Computed values

rev-vdW-DF2 gives Ir(CO)3 on Ir(100) (remark: this method missed its lab check) a formation energy taking Ir(s), CH4(g), H2O(g) and H2(g) as the reference states of 2.87 eV.
RPBE//rev-vdW-DF2 gives CH3O on PF3-precovered Ru(0001) (2.9 PF3/nm²) (1.02 nm² cell) (remark: the same calculation in rev-vdW-DF2 missed its lab check on clean surfaces) a formation energy taking CH4(g), H2O(g) and H2(g) as reference states of 1.22 eV and a ΔE_ads relative to the clean surface (positive = weaker adsorption) of 0.04 eV.